the reaction SiHF* → SiF* + H* on Si-terminated hexagonal MoSi2(10-11) was studied in RPBE//rev-vdW-DF2 (remark: an earlier saddle may be higher; no saddle was found on the path), where its barrier along the proposed path, relative to the adsorbed reactant equals 0.11 eV. the loss of one I atom from adsorbed BHI to the Mo(110) surface, leaving BH* and I* was studied in r2SCAN+rVV10//rev-vdW-DF2 (remark: the same calculation in rev-vdW-DF2 missed its lab check; no saddle, as the path falls straight to the products; the top lies below the separated reactants or products), where its barrier along the proposed path, relative to the adsorbed reactant equals -0.01 eV.